Simulation summary

Task: estimate the GGA-PBEsol result for the band of the symmetric N-C stretch of CH3 bonded to N (3 modes per cell) at the reacting site after the step O-SiMe3* + Sn(NMe2)4 → O-Sn(NMe2)3* + SiMe3(NMe2) (earlier: SiMe3(NMe2) binds at O-H and loses NMe2 as HNMe2) on α-cristobalite SiO2(101) slab bearing 4.9 single silanols (≡Si-OH) per square nanometer of surface (cell area 1.6 nm²) (remark: not checked against measurements; the product may have lower forms).
Answer: infrared intensity (per cell, field normal to the surface) 44 km/mol

Q: What does r²SCAN give for a nearest-neighbor Zr_Hf–Lu_Hf pair in baddeleyite-type hafnium dioxide (charge -1, atom: Zr with 7 O at 2.00 to 2.28 Å, part of the defect)?
A: The Bader charge of Zr (ground state) is 2.65 e.

Q: What does r²SCAN with HSE06 band edges give for interstitial Mo in MgZn3Se4 (space group P-43m) (an ordered alloy) (remark: a lower state may be missing; less sure for a partly filled d or f shell; an unsure finite-size correction; the host's gap may be too narrow)?
A: The transition level above valence band (+3/+2) is 0.75 eV and the transition level below conduction band (+3/+2) is 1.89 eV.

Task: estimate the PBEsol on HSE06 geometries result for a nearest-neighbor N_O–F_O pair in theta-aluminium oxide (space group #12) (charge -1, spin 1/2, on the O site with 3 Al at a mean 1.83 Å and the O site with 4 Al at a mean 1.93 Å, about C1 symmetry, nucleus: N with 4 Al at 1.81 to 1.91 Å, part of the defect, 4.23 Å from the atom with the most spin) (remark: this charge is never the stable one).
Answer: isotropic ¹⁴N hyperfine coupling a 4.23 MHz, axial ¹⁴N hyperfine coupling b (A∥ = a + 2b) 0.11 MHz, quadrupole coupling eQVzz/h of ¹⁴N -0.57 MHz and net spin on the atom (in its Voronoi cell) 0.003 electrons

Q: What does rev-vdW-DF2 give for a bilayer of BiTeBr (Te-Bi-Br from the bottom) midway between AbC AcB and AbC BaC stacking (site letters run upward through the stack, cations lowercase and anions uppercase) (remark: not checked against measurements)?
A: The electrostatic potential step (vacuum above minus below) is -1544.3 mV.

Q: What does LDA on r²SCAN+rVV10 geometries give for the Pt(111)/w-Al0.67Sc0.33N(0001)/Pt(111) capacitor in short circuit (8 cation planes, ordered alloy with zigzag minority-cation chains, fcc Pt in-plane strained to the film, abrupt interfaces and one domain, metal atoms of the top electrode's first plane replaced by Al, polarization pointing into the film from the top interface) (remark: not checked against measurements; an electrode reconstructed)?
A: The out-of-plane electric field in the film (negative if it opposes the polarization) is 0.3 MV/cm.

Q: What does binary-encounter-Bethe (BEB) theory on G0W0 levels//ωB97X-D3(BJ) give for gaseous GaMe2(NCO) (name: (isocyanato)dimethylgallium) (remark: not checked against measurements)?
A: The electron energy at the peak of the ionization cross section is 82 eV.

Q: What does r²SCAN give for the oxygen vacancy near the interface between Al2O3 and In-terminated InAs(001) (0.4 Å into the amorphous Al2O3 from interface 1, the upper cation-terminated (001) face of InAs against Al2O3) (remark: one site in one model; one charge is only metastable; includes a wider rearrangement of the stack; a lower structure may be missing; the same calculation in HSE06 missed its lab check)?
A: The transition level above valence band of InAs (+2/+1) is 0.46 eV and the transition level above valence band of InAs (+2/0) is 0.42 eV.

Task: estimate the ωB97X-D3(BJ) result for the transition state of the gas-phase ligand exchange Ni(dmap)2 + AlH3 → NiH(dmap) + AlH2(dmap) (singlet path; dmap: 1-dimethylamino-2-propoxide) (remark: spin-contaminated).
Answer: Al-O distance (forming bond) 1.83 Å and Al-O Mayer bond order (forming bond) 0.67

Task: estimate the PBEsol (partly with r²SCAN force constants) + T-matrix and Boltzmann transport result for Ir on Al's site in wurtzite AlN (space group P63mc) (charge -1, 3 unpaired electrons, no free-carrier scattering, 1e20 defects/cm³, averaged over directions) (remark: the same calculation in r2SCAN missed its lab check on dopants that give free carriers; leaves out scattering by the defect's spin or reorientation).
Answer: lattice thermal conductivity at 300 K (with only the defect's mass change) 111 W/(m K)

Task: estimate the TASK result for an O vacancy with added H and Cl near the interface of SiO2 on Si(001) (model 2) (d_int = 0.8 Å (in Si, from interface #1)) (remark: one site in one model; shallow levels aren't counted).
Answer: stable charge across the gap of Si 0.00 e

Q: What does HSE06 on r²SCAN+rVV10 geometries give for HfO2, antipolar o-phase (Pbca), Sr on 3.12% of cation sites, 1.56% of O sites vacant for charge compensation and another 1.56% of O sites vacant without compensation (0 GPa, Hf31SrO62 quasirandom supercell, single configuration) (remark: not checked against measurements)?
A: The highest filled level relative to the polar Pca21 phase's (aligned at the anions) is 0.60 eV and the lowest empty level relative to the polar Pca21 phase's (aligned at the anions) is 0.56 eV.

Q: What does ωB97X-D3(BJ) give for gaseous CoCp(thf)⁺ (quartet, cation of: (cyclopentadienyl)(tetrahydrofuran)cobalt)?
A: The Hirshfeld charge on the Co atom is 0.45 e, the Hirshfeld charge on the cyclopentadienyl ligand is 0.15 e, the Hirshfeld charge on the tetrahydrofuran ligand is 0.39 e, the Hirshfeld spin population on the Co atom is 2.57, the Hirshfeld spin population on the cyclopentadienyl ligand is 0.36 and the Hirshfeld spin population on the tetrahydrofuran ligand is 0.07.

Q: What does r²SCAN on r²SCAN+rVV10 geometries give for a surface Ge atom (bonded to 3 Ge, and to O of the adsorbate; level with the adsorbate-free surface's top heavy atom) beside reacted atomic O (turned into OH (with H from the slab, on Ge)) on Ge(100)-(2×1), with one H on each dimer atom (coverage 0.78 per nm²) (remark: other products may be lower)?
A: The Bader charge of Ge (ground state) is 0.64 e and the Bader charge of Ge (with the core hole, counting its charge) is 0.40 e.

Task: estimate the DD-r²SCAN result for a Cr_Al center in cubic aluminum arsenide (M_tot = 2 μ_B at q = +1, M_tot = 3 μ_B at q = 0) (remark: may be a broken-symmetry spin state; such values missed their lab check).
Answer: relaxation energy (charge +1, from the geometry of charge 0) 0.19 eV, Huang Rhys factor (charge +1, from the geometry of charge 0) 11, effective phonon energy (charge +1, along the +1/0 configuration coordinate) 15 meV, relaxation energy (charge 0, from the geometry of charge +1) 0.20 eV, Huang Rhys factor (charge 0, from the geometry of charge +1) 11 and effective phonon energy (charge 0, along the +1/0 configuration coordinate) 16 meV

Task: estimate the r²SCAN result for cubic SrTiO3 (Pm-3m) with Nb at 3.7% of the Ti positions and a dopant density of 6.2 × 10²⁰ /cm³ (periodic array of neutral dopants, at the undoped r2SCAN lattice, site symmetry m-3m) (remark: not checked against measurements; forms that distort the whole host were lower).
Answer: mean nearest-neighbor distance of Nb 1.963 Å, displacement of Nb from the lattice site 0.00 Å and mean nearest-neighbor distance of the replaced atom in the undoped host 1.953 Å

Task: estimate the HISS result for an O vacancy near the interface of HfO2/SiO2 on Si(001) (model 2) (3.1 Å into the amorphous HfO2 from interface 3, the second interface of SiO2 with HfO2, at a site bonded to 3 Hf, Fermi level at the VBM of Si, against O2 molecules) (remark: one site in one model; a nearby site is lower; a lower state of another sort isn't counted; includes a wider rearrangement of the stack; not converged with the cell's size; a lower structure may be missing; not checked against measurements).
Answer: formation energy (charge +2) 4.31 eV

Q: What does ωB97M-V/SMD//B3LYP-D4 with 12 explicit outer waters give for the [Co(C2H4NO2)(OH)(H2O)3]⁺ cation in water (octahedral, singlet, ligand bound by 1 amine N and 1 carboxyl O; ligand, in any protonation state: glycinate)?
A: The total intrinsic atomic orbital charge on the outer waters is 0.27 e.

Q: What does binary-encounter-Bethe (BEB) theory on G0W0 levels//ωB97X-D3(BJ) give for gaseous CoF2(NH2) (name: amidodifluorocobalt) (remark: not checked against measurements)?
A: The total electron-impact ionization cross section at 12 eV is 0.0422 Å², the total electron-impact ionization cross section at 15 eV is 0.433 Å², the total electron-impact ionization cross section at 20 eV is 1.87 Å², the total electron-impact ionization cross section at 30 eV is 4.26 Å², the total electron-impact ionization cross section at 50 eV is 6.80 Å² and the total electron-impact ionization cross section at 70 eV is 7.83 Å².

Task: estimate the r²SCAN on HSE06 geometries result for an Os_Zr center in baddeleyite (zirconium oxide) (spin-1 center in the 0 charge state, symmetry close to C1).
Answer: net spin on all the O atoms 0.48 electrons, net spin on all the Os atoms 1.46 electrons and net spin on all the Zr atoms 0.05 electrons

Q: What does r²SCAN+rVV10 give for cubic (B1) AlN with 2.08% cation-site Si and 2.08% anion-site C substitution (0 GPa, Al47SiCN47 quasirandom supercell, single configuration)?
A: The mean Bader charge of Al is 2.54 e, the mean Bader charge of Si is 3.10 e, the mean Bader charge of N is -2.54 e and the mean Bader charge of C is -3.18 e.

Q: What does HSE give for nitrogen vacancy near the SiO2/GaN(1-100) interface (depth 1.8 Å in GaN from interface 2, 4 Ga nearest neighbours) (remark: one site in one model; the defect moves or rebonds away from this site; a charge may be bound only by the small cell; this method missed its lab check)?
A: The transition level above valence band of GaN (+3/+1) is 1.11 eV, the transition level below conduction band of GaN (+3/+1) is 2.10 eV, the transition level above valence band of amorphous SiO2 (+3/+1) is 2.38 eV and the transition level below conduction band of amorphous SiO2 (+3/+1) is 5.09 eV.

Q: What does RPBE on rescaled r²SCAN geometries give for S trapped at a vacancy of Ru in Al3 Ru2 (space group #139) (remark: not checked against measurements)?
A: The log10 of the vacancies per host atom needed to trap half of the S (100 °C) is -40.4, the log10 of the vacancies per host atom needed to trap half of the S (400 °C) is -22.7 and the log10 of the vacancies per host atom needed to trap half of the S (800 °C) is -14.5.

Q: What does r²SCAN give for an In atom (bonded to 5 O and 1 H; to 6 O without the defect; 2.23 Å from the defect) at an O vacancy holding one H (charge +1; as H on metal; the missing O was bonded to 1 In, 1 Ga and 2 Zn; nearest metals Zn at 1.8 Å, Zn at 1.9 Å, In at 2.2 Å, Ga at 2.3 Å and Zn at 3.4 Å) in amorphous In-Ga-Zn-O (In:Ga:Zn = 2:1:3) (remark: such values missed their lab check, which had only other elements; a learned potential made the glass)?
A: The quadrupole coupling C_Q of ¹¹⁵In is 335 MHz and the field-gradient asymmetry η is 0.50.